Calculated properties

aqueous cleavage of the Si-O bond of SiF2-O in the ring SiF2O(SiH2O)4 (a cluster model of SiO2) by OH⁻, with 3 extra explicit water molecules and 1 M etchant, via an associative route by ωB97M-V/SMD//B3LYP-D4 (remark: this method missed its lab check; no saddle was found, so a constrained structure stands in for it) => relative electronic energy of TS1 (Si–O formation and H transfer, separated reactants set to zero) -31.3 kJ mol⁻¹
freestanding HfO<sub>2</sub> membrane with (001) faces and 6 cation layers, derived from the polar oIII polymorph (Pca2_1), polar axis ∥ c, 1 × (O → N at the P+ surface, O → F at the P− surface)/26 Å² by PBEsol on r²SCAN+rVV10 geometries (remark: not checked against measurements) => surface energy σ (mean of both faces, relative to the crystal and free HF and NH3 and H2O at 0 K) 2.23 J/m², energy relative to the bulk monoclinic (P21/c) phase and free HF and NH3 and H2O at 0 K 666.4 meV per cation, energy of the parent bulk crystal relative to the bulk monoclinic (P21/c) phase 60.0 meV per cation, vacuum level difference between the polar faces (positive minus negative) -0.35 eV
zinc-blende GeSi (F-43m), Be on Si's site, ordered model, charge -2, no free-carrier scattering, 1e20 defects/cm³ by HSE06 (partly with r²SCAN force constants) + T-matrix and Boltzmann transport (remark: the same calculation in r2SCAN missed its lab check on dopants that give free carriers; the change in the bonds probably reaches beyond the atoms calculated; the real, disordered material conducts heat much less well) => mean rate of pure mass-difference scattering of phonons by defects at 0.5 THz 0.00064 ns⁻¹, mean rate of pure mass-difference scattering of phonons by defects at 1 THz 0.011 ns⁻¹, mean rate of pure mass-difference scattering of phonons by defects at 1.5 THz 0.057 ns⁻¹, mean rate of pure mass-difference scattering of phonons by defects at 2 THz 0.21 ns⁻¹, mean rate of pure mass-difference scattering of phonons by defects at 3 THz 2.4 ns⁻¹, mean rate of pure mass-difference scattering of phonons by defects at 4 THz 4.2 ns⁻¹
the gas-phase ion-pair formation e⁻ + Se(OH)(OiPr) → Se(OiPr)⁺ + OH⁻ + e⁻ by PBE0-D3(BJ)//ωB97X-D3(BJ) (remark: not checked against measurements) => 0 K thermochemical threshold energy 9.52 eV
gas-phase dissociative ionization e⁻ + GaCl(NEtMe) → GaCl⁺ + NEtMe + 2 e⁻ by PBE0-D3(BJ)//ωB97X-D3(BJ) (remark: not checked against measurements) => 0 K thermochemical threshold energy 10.63 eV
Si<sub>4</sub>O<sub>5</sub>N<sub>2</sub> in the amorphous state, one HCl molecule, at the migration bottleneck of one glass model, inside a ring with 7 Si, 3 N and 4 O members, centred 2.14 Å from the nearest atom before gas insertion, tightest contact 1.55 Å from guest H to host O by r²SCAN+rVV10 (remark: not checked against measurements; a learned potential made the glass; for the intact gas, which may also react with the glass; a lower path may be missing; the top is approximate, as no saddle converged) => permeation barrier (highest point on the lowest-barrier path through the glass, relative to the free gas) 2.73 eV, E<sub>TS</sub> − E<sub>min</sub> for diffusion (TS: highest point of the easiest path through the glass, min: lowest-energy site) 2.94 eV, ZPE correction to the activation energy of permeation 0.08 eV
SiCl<sub>4</sub> adsorbed on the (10-10) face of β-Si<sub>3</sub>N<sub>4</sub> carrying 4.5 × 10¹⁴ cm⁻² NH<sub>2</sub> and 4.5 × 10¹⁴ cm⁻² NH, molecular adsorbate, areal density 0.76 nm⁻² by rev-vdW-DF2//r²SCAN+rVV10 (remark: not checked against measurements) => adsorption energy E<sub>ads</sub> (negative = exothermic) -0.74 eV
pristine Ru(0001), Al atom (in CH3AlCl; bonded to C and Cl, and to 3 Ru of the surface) of reacted AlMeCl2 (split into CH3AlCl (on Ru) and Cl (on Ru)), coverage = 0.99/nm2 by PBEsol ΔSCF on r²SCAN+rVV10 geometries (remark: its lab check passed, but had no case like this; its calibration, in a metal, may not carry over; other products may be lower) => Al 2p3/2 binding energy (referenced to the Fermi level, calibrated to one measured line) 72.47 eV
otherwise H-saturated Si(001)(2×1) containing rebonded SB steps, reaction SiH3CH3(g) → SiH2CH3* + H* (dissociative adsorption) at two neighbouring rebonded atoms at a step's foot (bare Si and bare Si), slab model with a 4.73 nm² lateral cell by HSE06-D3(BJ)//r²SCAN+rVV10 (remark: not checked against measurements) => E<sub>ads</sub> of the unreacted molecule (negative = bound) -0.46 eV, ΔE<sub>rxn</sub> from the separated reactants to the product -2.69 eV
a-InGaZnO (In:Ga:Zn = 2:1:3), Ga atom (bonded to 4 O at 1.84 to 1.89 Å) (the lower in coupling of 2 such), melt-quench model no. 2, without defects by DFT-r2SCAN (remark: such values missed their lab check; a learned potential made the glass) => ⁷¹Ga quadrupolar coupling constant C_Q -10.4 MHz, EFG asymmetry parameter η 0.73
S on a Si site at the Σ5 (210)[001] symmetric tilt grain boundary of CaF2-type NiSi<sub>2</sub>, solute swapped for a Si atom 1.3 Å from the plane of the boundary, one per 1.30 nm² of boundary area by DFT-r2SCAN (remark: not checked against measurements; the solute relaxes over 1 Å off that site) => solute binding energy relative to a substitutional site in bulk NiSi<sub>2</sub>, negative if bound -1.03 eV
spinel CuRh<sub>2</sub>S<sub>4</sub>, r²SCAN geometry by r²SCAN + Boltzmann transport with a constant relaxation time (remark: this method missed its lab check on Hall coefficients for a constant mean free path; the mean Hall coefficient's sign depends on the scattering that is assumed) => low-field ordinary Hall constant at 295 K (positive if hole-like) -1.29 ×10⁻¹⁰ m³/C
InGaZnO<sub>4</sub> in the amorphous state, O atom (neighbours Zn at 1.96 Å (which has 4 O), Zn at 2.03 Å (4 O), In at 2.19 Å (6 O), In at 2.23 Å (6 O); 2.58 Å from the defect) at an O vacancy (charge +2; the missing O was bonded to 1 Ga and 2 Zn; nearest metals Zn at 2.2 Å, Ga at 2.5 Å, Zn at 2.8 Å, Ga at 3.1 Å and Ga at 3.5 Å) by DFT-r2SCAN (remark: not checked against measurements; a learned potential made the glass; without the cell's charged background, about 0.2 eV higher per unit of positive charge; with the core hole its sign may differ) => initial-state contribution to the O 1s binding energy shift from the average over O atoms in the defect-free film 0.15 eV, initial-state O 1s core-level binding energy shift relative to the same atom in the defect-free structure 0.67 eV
4H-carborundum (P6<sub>3</sub>mc, No. 186), H<sub>i</sub>-As<sub>Si</sub> complex, 4H polytype, charge 0, on the Si site with 4 C at 1.88 to 1.89 Å, atom: C with 3 Si at 1.88 to 1.91 Å and 1 As at 1.93 Å, 1.9 Å from the defect by DFT-r2SCAN => ground-state q<sub>Bader</sub>(C) -2.24 e, Bader charge difference Δq of C (defective minus pristine crystal) 0.49 e
gas-phase dissociative ionization e⁻ + RhCp(CO)(PF3) → RhCp(CO)⁺ + PF3 + 2 e⁻ by r²SCAN-D4//ωB97X-D3(BJ) (remark: not checked against measurements) => 0 K thermochemical threshold energy 9.38 eV
hafnium zirconate (Pc, No. 7), Ti<sub>Hf</sub> defect, polar orthorhombic phase, Hf and Zr in alternate (001) planes, charge -2, spin 1, about C1 symmetry, nucleus: Ti with 7 O at 2.15 to 2.41 Å, part of the defect and with the most spin by DFT-HSE06 (remark: transition-metal guests' couplings missed their lab check; much of the isotropic part may be the PAW potential's error; the orbital term is left out, and may be large) => ⁴⁷Ti hyperfine matrix eigenvalue with the smallest absolute value 37.5 MHz, principal value of A(⁴⁷Ti) with the second-largest magnitude 41.7 MHz, largest-magnitude principal value of the ⁴⁷Ti hyperfine tensor 44.7 MHz, core correction A<sub>1c</sub> to the isotropic ⁴⁷Ti HFCC 50.6 MHz
the product complex of the gas-phase reaction Si(OCH3)3(CH2CH2CH3) + Si(O)(OSiH3)3 → Si(OCH3)3(CHCH2CH3) + Si(OH)(OSiH3)3, doublet; second reactant: a molecular model of a non-bridging oxygen, which is an Si-O radical; surface modeled: silica by ωB97X-D3(BJ) => entropy relative to the separated reactants at 298 K and 1 bar -218.2 J/(mol K), net Hirshfeld charge on the first reactant moiety 0.31 e, integrated spin density on the atoms of reactant 1 0.97
amorphous In-Ga oxide (In:Ga = 3:1), In atom (with a share of the trapped electrons; neighbours O at 2.11, 2.17, 2.28 and 2.58 Å; nearest metal In at 2.79 Å; 2.97 Å from the defect) at an O vacancy holding one H (charge -1; as H on metal; the missing O was bonded to 3 In and 1 Ga; nearest metals Ga at 1.6 Å, In at 2.3 Å, In at 2.6 Å, In at 3.0 Å and In at 3.6 Å) by HSE06 ΔSCF on r²SCAN geometries (remark: not checked against measurements; a learned potential made the glass; it may ionize in a larger cell; metals trap two of the electrons, and in HSE06 such forms are almost never as stable as charge +1; without the cell's charged background, about 0.2 eV higher per unit of positive charge) => indium 3d core-level binding energy minus its mean value in the film without defects -0.63 eV
chlorinated (110) surface of rutile TiO<sub>2</sub> bearing 2.6 Cl/nm² at terminal sites and 2.6 Cl/nm² at bridging sites, etch step *TiCl2 + HCl(g) → *TiCl2-Cl + H (on 1 O) (HCl splitting its H-Cl bond), site with four Ti–O bonds (1.83, 1.84, 1.96, 2.01 Å) and two Ti–Cl bonds (2.47, 2.50 Å) on one Ti in the starting structure, 1.15 nm² per cell by r²SCAN+rVV10 (remark: includes the strain of a crowded layer; sensitive to the slab's thickness; the saddle covers only a later part of the step) => interatomic Ti-Cl distance in the activated complex (bond made by the reaction) 2.85 angstrom, Cl-H separation at the saddle point (bond broken in the reaction) 1.39 angstrom, lower bound on ν‡, the imaginary frequency at the saddle point 305 cm^-1
TiN(100) (clean surface), surface Ti atom (bonded to 5 N, and to N of the adsorbate; 0.1 Å below the adsorbate-free surface's top heavy atom) beside intact adsorbed N2, coverage = 0.86/nm2 by RPBE ΔSCF on r²SCAN+rVV10 geometries (remark: its lab check passed, but had no case like this) => Ti 2p3/2 BE shift from the substrate signal -0.06 eV
AlCl3 + bare rutile GeO2(110) system, coverage 0.93 × 10¹⁴ cm⁻², molecular state by r²SCAN+rVV10 => shortest bond from adsorbate Cl to surface Ge 2.35 angstrom, shortest bond from adsorbate Al to surface O 1.94 angstrom, largest change in Al-Cl bond length on adsorption 0.308 angstrom
amorphous In-Zn-O with In:Zn = 1:3, In atom (neighbours O at 2.05, 2.07, 2.12, 2.28 and 2.29 Å; nearest metal Zn at 3.07 Å; 4.7 Å from the defect) at an O vacancy (charge +1; the missing O was bonded to 4 Zn; nearest metals Zn at 1.7 Å, Zn at 2.0 Å, Zn at 2.4 Å, Zn at 2.5 Å and Zn at 3.4 Å) by HSE06 on r²SCAN geometries (remark: a learned potential made the glass; this form is never the stable one in HSE06) => N<sub>s</sub>↑ − N<sub>s</sub>↓ in the atom's PAW sphere 0.005 electrons, atomic p spin population (PAW sphere) 0.004 electrons, d-projected spin population within the atomic PAW sphere 0.001 electrons
the gas-phase reaction SnH3(NH2) → SnH2 + NH3 by transition-state theory on r²SCAN-D4//PBE0-D3(BJ) (remark: not checked against measurements) => log10 of the HPL rate constant k∞ in s⁻¹ at 200 °C -7.3, log10 of the HPL rate constant k∞ in s⁻¹ at 300 °C -3.7, log10 of the HPL rate constant k∞ in s⁻¹ at 400 °C -1.2
a-InGaZnO (In:Ga:Zn = 1:3:2), Zn atom (neighbours O at 1.92, 1.92 and 1.97 Å; H at 1.80 and 1.92 Å; nearest metal Zn at 2.94 Å; 1.8 Å from the defect) at an O vacancy holding two H (charge +1; as two H on metals; the missing O was bonded to 1 In, 1 Ga and 2 Zn; nearest metals Ga at 1.7 Å, Zn at 1.9 Å, Zn at 2.3 Å, In at 2.8 Å and Zn at 3.5 Å) by DFT-r2SCAN (remark: a learned potential made the glass; the isotropic part lacks core polarization; this form is never the stable one in HSE06) => isotropic part of the ⁶⁷Zn hyperfine interaction -18.5 MHz, zinc-67 principal hyperfine parameter A of smallest magnitude -3.1 MHz, principal value of A(⁶⁷Zn) with the second-largest magnitude -21.0 MHz, principal value of A(⁶⁷Zn) with the largest magnitude -31.3 MHz
adlayer of dmap on Al-terminated θ-CuAl2(001), 1.83 nm² cell, dmap: 1-dimethylamino-2-propoxide by rev-vdW-DF2 (remark: not checked against measurements; the surface itself rearranges; at best metastable in rev-vdW-DF2; may be far too high, as forms that rebuild the surface were set aside) => integral formation energy per adsorbate at 5.5 nm⁻² coverage, vs. CH<sub>4</sub>(g), H<sub>2</sub>O(g), NH<sub>3</sub>(g) and H<sub>2</sub>(g) 4.30 eV
scandium trialuminide (Pm-3m, No. 221), Mo<sub>Al</sub> defect, rich conditions defined by equilibrium with the elemental solids or by vacancy formation energies falling to zero, other intermetallic or compound phases disregarded by RPBE on r²SCAN geometries (remark: not checked against measurements) => dissolution energy of Mo from bulk Mo (Al-rich) 0.76 eV, dissolution energy of Mo from bulk Mo (Sc-rich) 0.18 eV
2H-tungsten(IV) sulfide (P6<sub>3</sub>/mmc, No. 194), N<sub>S</sub>-C<sub>S</sub> complex, 2H polytype, at the measured lattice, charge -1, atom: W with 1 C at 2.03 Å, 1 N at 2.04 Å and 4 S at 2.38 to 2.39 Å, 2.0 Å from the defect by r²SCAN ΔSCF (remark: such values missed their lab check, which had only other elements) => W 4f BE shift vs. pristine crystal -0.60 eV, initial-state term of ΔE<sub>B</sub>(W 4f) (defective minus perfect crystal) -0.63 eV, final-state term of the W 4f CLS (referenced to the defect-free bulk) 0.03 eV
bare C54-TiSi2(001), reaction Mo(MeCp)(CO)2(NO) → Mo(MeCp)(CO)2* + NO* (Mo(MeCp)(CO)2(NO) = dicarbonyl(methylcyclopentadienyl)(nitrosyl)molybdenum), 1.57 nm² cell, gas at 10 Pa by transition-state theory on r²SCAN+rVV10 (remark: this method missed its lab check on sticking probabilities; from a constrained structure, not a true saddle; the adsorbed molecule has a nearly broken bond; the slab has a lower form; with estimated vibrations) => log10 of the attempt frequency for reaction from the adsorbed state in s⁻¹ at 250 °C 12.9, base-10 logarithm of the unimolecular rate constant from the adsorbed state in s⁻¹ at 250 °C 10.1
H_i defect in amorphous In-Ga-Zn oxide, cation ratio In:Ga:Zn = 4:2:3, simulation cell of 168 atoms, sample ID 5 by DD-PBE0 (remark: a learned potential made the glass; the activation energy is too high, to judge by measurements) => macroscopic migration barrier, highest saddle on the easiest long-range path minus deepest-site energy, q = +1 1.57 eV
a-InGaZnO (In:Ga:Zn = 3:1:2), In atom (neighbours O at 2.07, 2.10, 2.14 and 2.22 Å; nearest metal Zn at 3.23 Å; 2.11 Å from the defect) at an O vacancy (charge +1; the missing O was bonded to 2 In and 1 Ga; nearest metals Ga at 1.7 Å, In at 2.1 Å, In at 2.4 Å, Ga at 3.4 Å and Zn at 3.5 Å) by HSE06 on r²SCAN geometries (remark: a learned potential made the glass; this form is never the stable one in HSE06) => N<sub>s</sub>↑ − N<sub>s</sub>↓ in the atom's PAW sphere 0.033 electrons, atomic p spin population (PAW sphere) 0.021 electrons, d-projected spin population within the atomic PAW sphere 0.006 electrons
amorphous In-Zn oxide (In:Zn = 1:5), Zn atom (bonded to 4 O; 2.42 Å from the defect) at interstitial H (charge -1; as H on metal; nearest metals Zn at 1.6 Å, Zn at 1.9 Å, Zn at 2.4 Å, Zn at 2.4 Å and Zn at 2.9 Å) by DFT-r2SCAN (remark: such values missed their lab check; a learned potential made the glass; usually not the lowest form at this charge) => ⁶⁷Zn quadrupole coupling C_Q (eQV_zz/h) -16.3 MHz, EFG asymmetry parameter η 0.53
gaseous FeCpMe(CO), name: carbonyl(cyclopentadienyl)(methyl)iron by ωB97X-D3(BJ) => Hirshfeld spin population ρ<sub>s</sub>(CH₃) -0.03, spin population (Hirshfeld) of coordinated CO -0.03